Simulation summary

We ran r²SCAN ΔSCF on r²SCAN+rVV10 geometries on a surface Zn atom (bonded to 3 O, and to O of the adsorbate; 1.3 Å below the adsorbate-free surface's top heavy atom; one of 2 alike) beside the adsorbed product of the step OH* + tBuOH → OtBu* + H2O on ZnO(0001) (wurtzite, hydroxylated, 5.6 bridging OH/nm²) (coverage 0.92 per nm²) (remark: the slab has an unscreened polarization field; the product may have lower forms) and found that its final-state contribution to the Zn 2p3/2 core-level shift relative to the substrate peak is 0.07 eV.